At the PBEsol level, Si: silicon with 1 B and 3 N added, and 3 Si removed, structure c9d22d shows an energy from the start of -0.71 eV.